Calculated properties

C2H4 adsorbed on H-terminated 4H-SiC(0001), with one H on each top Si atom, coverage 1.02 per nm², intact | r2SCAN+rVV10 | Bader charge on the adsorbate (net, positive for electron loss) 0.00 e | adsorption-induced change in vacuum level, ΔE_vac -0.01 eV
Si(100)-2×1:H, with a single H on every dimer atom, reaction Si-H* + Si2H6 → Si-SiH3* + SiH4, 1.18 nm² cell | r2SCAN+rVV10 | length of the new Si-Si bond in the product 2.34 Å